According to ωB97X-D3(BJ), the product complex of the gas-phase ligand exchange Rh(Me-amd)(CO)2 + GeH4 → RhH(CO)2 + GeH3N(C(CH3)(NCH3))(CH3) (singlet; Me-amd: N,N'-dimethylacetamidinate) has a r_Ge–N (bond formed during the reaction) of 1.89 Å and a Mayer bond order (MBO) of the Ge–N bond created during the reaction of 0.81.